compound	symmetry	case	method	remark	defect formation energy [eV]
orthorhombic BaPbZr2O6	Amm2, #38	Ba_{i}[0] center, 30 atoms per supercell, pure elements as reference	DFT-PBE	doubtful: it includes the strain energy of another functional's geometry	2.75
Y2ScAlN4	P2/m	neutral Al-on-Y antisite (site 2 of 2), 32-atom cell, from the pure elements	DFT-PBEsol	-	1.62
trigonal SnSSe	P3m1, #156	S_{Se}[0] center (site 2 of 2), 24 atoms per supercell, pure elements as reference	DFT (LDA)	doubtful: it includes the strain energy of another functional's geometry	-0.25
orthorhombic ordered Ba0.5Sr0.5NbO3	Cmmm, #65	V_{O}[0] center (site 2 of 2), 30 atoms per supercell, pure elements as reference	DFT-PBE	doubtful: it includes the strain energy of another functional's geometry	6.30
monoclinic ordered Sn0.25Si0.75O2	C2, #5	V_{Si}[0] center (site 2 of 2), 24 atoms per supercell, pure elements as reference	DFT-r2SCAN	doubtful: it includes the strain energy of another functional's geometry	16.79
rhombohedral Hf2Zr2C3N	R-3m, #166	V_{Zr}[0] center, 32 atoms per supercell, pure elements as reference	AM05	doubtful: it includes the strain energy of another functional's geometry	9.29
orthorhombic CdZn11	Pmm2, #25	V_{Zn}[0] center (site 4 of 7), 24-site supercell, μ_Zn at the Zn-rich limit	MACE-MPA-0 (machine-learned potential)	doubtful: it relaxed to a cell whose proportions differ from the given one's by over 8%	0.32
WMo3Ge4Si4	P4mm	neutral W-on-Mo antisite (next to 5 Ge and 5 Si), 24-atom cell, from the pure elements	WC	doubtful: it includes the strain energy of another functional's geometry	0.54
orthorhombic HfSn3O8	C222, #21	Hf_{i}[0] center, 36 atoms per supercell, pure elements as reference	DFT-r2SCAN	-	0.94
rhombohedral ordered LiTa0.5Nb0.5O3	R3, #146	H_{i}[0] center, 40 atoms per supercell, pure elements as reference	PET-OMat-S (machine-learned potential)	-	0.13
α-Rh2O3	-	V_{O}[0] center, 40-site supercell, μ_Rh at the Rh-rich limit	DFT-r2SCAN	-	1.73
trigonal ordered Ge0.375Si0.625	P3m1, #156	V_{Si}[0] center (site 3 of 5), 32-site supercell, μ_Si at the Si-rich limit	MACE-MPA-0 (machine-learned potential)	-	2.31
trigonal BeZnS2	P3m1, #156	Be_{Zn}[0] center, (0001) biaxial strain ε = -3%, 36-atom cell, relative to the pure elements	DFT-PBEsol	doubtful: it includes the strain energy of another functional's geometry	-0.71
monoclinic Sn4Si4C5Ge3	Pm, #6	V_{Sn}[0] center (site 1 of 4), 32 atoms per supercell, pure elements as reference	DFT-PBEsol	-	2.68
Zr2AlN	P63/mmc	neutral Al-on-N antisite, 32-atom cell, from the pure elements	PET-OMat-S (machine-learned potential)	-	6.76
CaMn2Sb2	P-3m1	neutral Sb vacancy, under -2.4% of biaxial strain in the (0001) plane (on the ordered crystal's own axes), 30-atom cell, from the pure elements	DFT (LDA)	doubtful: it includes the strain energy of another functional's geometry	3.17
monoclinic ordered W0.5Mo0.5S2	Pm, #6	V_{S}[0] center (site 2 of 4), 36 atoms per supercell, pure elements as reference	r2SCAN+D3(BJ)	-	3.35
hexagonal TaMo3Se8	P-6m2, #187	Se_{Mo}[0] center (site 2 of 2), 36 atoms per supercell, pure elements as reference	PET-OMat-S (machine-learned potential)	doubtful: it includes the strain energy of another functional's geometry	4.62
trigonal GeSi2	P3m1, #156	V_{Si}[0] center (site 8 of 8), 48-site supercell, μ_Ge at the Ge-rich limit	DFT (LDA)	doubtful	2.44
ScCuOTe	Pmm2	neutral Cu-on-Sc antisite, 32-atom cell, from the pure elements	DFT-r2SCAN	doubtful: it includes the strain energy of another functional's geometry	5.84
wurtzite AlAs	-	H_{i}[0] center, 36-site supercell, μ_As at the As-rich limit	MS2	doubtful: it includes the strain energy of another functional's geometry	1.94
Cr3AlO4Cl4	-	V_{Cr}[0] center (6-fold site) in a sheet, 24 atoms per supercell, pure elements as reference	DFT-PBEsol	-	3.75
cubic BaSrMgWO6	F-43m, #216	Mg_{W}[0] center, 40 atoms per supercell, pure elements as reference	DFT-PBE	doubtful	8.66
ScGaAl2O6	R3	neutral Al interstitial, 40-atom cell, from the pure elements	DFT-PBE	-	3.95
trigonal ordered Cd0.5Hg0.25Zn0.25Te	P3m1, #156	Cd_{Zn}[0] center, 32 atoms per supercell, pure elements as reference	DFT-PBEsol	-	-0.08
hcp Zr	-	H_{i}[0] center, 36 atoms per supercell, pure elements as reference	PET-OMat-S (machine-learned potential)	-	-0.52
WMoS2Se2	P-6m2	neutral Mo vacancy, under -1.5% of biaxial strain in the (0001) plane (on the ordered crystal's own axes), 24-atom cell, from the pure elements	PBE+D3(BJ)	-	4.91
HgZnS2	R3m	neutral O interstitial, 28-atom cell, from the pure elements	DFT-PBEsol	-	-0.34
orthorhombic Ga3Sb2As	Imm2, #44	Sb_{i}[0] center, 30 atoms per supercell, pure elements as reference	DFT-PBE	doubtful: it includes the strain energy of another functional's geometry	3.76
orthorhombic Ta2F	Fmmm, #69	F_{i}[0] center, 36-site supercell, μ_Ta at the Ta-rich limit	DFT-PBE	doubtful: it includes the strain energy of another functional's geometry	-0.58
BiSb3S3Te3	Cm	neutral S interstitial, 30-atom cell, from the pure elements	revPBE+D3	doubtful: it includes the strain energy of another functional's geometry	0.99
ZrTi2C3	P-3m1	neutral Zr vacancy, 24-atom cell, from the pure elements	DFT-r2SCAN	-	8.97